DFT results

CoSi [Pnma], +2.4% biaxial strain in the (001) plane
functional: hybrid DFT (HSE06)
calculated band gap: 0.00 eV

BaPbCdO₂Br₂ [No. 8]
functional: SevenNet-l3i5 (machine-learned potential)
remark: without LO-TO splitting
highest zone-center phonon: 476 cm-1

Nb2O5 [C2/m], +3% uniaxial strain along [001]
functional: DFT (LDA)
mean electronic relative permittivity: 4.271
long-wavelength refractive index (mean over directions): 2.067
experiment: unstrained Nb2O5 (B, C2/c): refractive index = 2.64 (at 632.8 nm)

BCl₃ [No. 176], under 2 GPa pressure
functional: HSE06+BSE
binding energy of the lowest direct exciton: 2.886 eV
energy of the lowest bright exciton: 5.009 eV
refractive index at 589 nm with excitons: 1.835